{"compound": "amorphous phase of InGaZnO4 (270 K/ps quench)", "system": "O atom (bonded to 1 In and 2 Zn; 2.55 Å from the defect) at an O vacancy holding one H (charge -1; as H on metal; the missing O was bonded to 1 In, 1 Ga and 2 Zn; nearest metals Zn at 1.7 Å, Zn at 1.8 Å, Ga at 1.8 Å, In at 2.6 Å and Zn at 3.3 Å)", "method": "LAK on r2SCAN geometries", "remark": "such values missed their lab check; a learned potential made the glass; it may ionize in a larger cell; metals trap two of the electrons, and in HSE06 such forms are almost never as stable as charge +1", "¹⁷O quadrupolar coupling constant C_Q [MHz]": 3.04}